Computed values

Si: silicon with 1 B and 1 Sn added, and 3 Si removed, in charge state −1, structure 24e1ac was studied in PBEsol, where its energy relative to the initial configuration equals -1.07 eV.